Calculated properties

| Crystal | Symmetry | Functional | E_f [eV per atom] | experiment |
|---|---|---|---|---|
| OsCsOBr₄ | C2/m | r²SCAN+rVV10 | -0.93 | - |
| Tc₂Li₁₄N₉ | P-3 | r²SCAN | -0.65 | - |
| Li10Mg4O9 | P42/nmc | r²SCAN | -2.28 | - |
| Sn8Bi | I4/mmm | r²SCAN | 0.23 | - |
| TcAl6 | Cmcm | r²SCAN | -0.28 | - |
| Mo₂GeC | P6₃/mmc | r²SCAN | -0.06 | - |
| Na3Nd2AcTe6 | C2/m | r²SCAN+rVV10 | -1.60 | - |
| SnCuGdSe₂S | Cmcm | r²SCAN | -1.09 | - |
| MoWY₂Si₂C | Cm | r²SCAN | -0.64 | - |
| C₁₇H₁₀N₂O₄ | P-1 | r²SCAN+rVV10 | -0.21 | - |
| Ag7AuF12 | Immm | r²SCAN | -1.20 | - |
| PrSiBO5 | P31 | r²SCAN | -3.21 | - |
| SnPt₃Y₄ | Pmm2 | r²SCAN | -1.19 | - |
| C₁₈H₁₁ClN₃O₄Re | P-1 | r²SCAN+rVV10 | -0.23 | - |
| Pd₃Rh₃Sc₂ | Pmmm | r²SCAN | -0.69 | - |
| MnV₃Sb₂P₆O₂₄ | P1 | r²SCAN+U | -2.33 | - |
| Au₅Sc₄Sr | P4/mmm | r²SCAN | -0.82 | - |
| V5Mo3 | P4/mmm | r²SCAN | -0.10 | - |
| ordered TiI₀.₅Br₁.₅ | Pmn2₁ | r²SCAN+U+rVV10 | -1.34 | - |
| TiNbWAl | P4mm | r²SCAN | -0.25 | - |
| Rb2KIrO6 | Fm-3m | r²SCAN | -1.11 | - |
| IrGe₄ | Ccce | r²SCAN | -0.02 | - |
| LaNaK₂F₆ | P2₁/c | r²SCAN | -3.52 | - |
| orthorhombic SiS₂ | - | r²SCAN+rVV10 | -0.75 | formation enthalpy -250.6 kJ/mol (298 K) |